| compound | space group | functional | calculated smallest direct gap [eV] |
|---|---|---|---|
| monoclinic NaZrPO<sub>5</sub> | C2/c | HSE06 | 5.959 |